| formula | space group | theory | computed VBM–CBM gap [eV] |
|---|---|---|---|
| Sc3AlO6 | Ia-3, #206 | r2SCAN | 3.7 |